| formula | symmetry | system | method | remark | result |
|---|---|---|---|---|---|
| monoclinic Ti3SiO8 | C2/m | - | mBJ | - | hole mass (harmonic mean over directions) 2.311 m_e |
| cubic ordered Al0.75Ga0.25P | P-43m | ε_biax = +1.6% in the (111) plane | DFT-PBE | - | hole mass (harmonic mean over directions) 0.309 m_e; energy relative to the unstrained cell 5.783 meV/atom; mean in-plane stress, positive in tension 2.790 GPa |
| trigonal K2PtC2 | P-3m1 | - | DFT-PBEsol | doubtful | hole mass (harmonic mean over directions) 0.488 m_e |
| tetragonal NaLaTi2O6 (sodium lanthanum titanate) | P4/mmm | applied [110]–[001] shear of +2.25% | DFT-PBEsol | doubtful | hole mass (harmonic mean over directions) 1.216 m_e |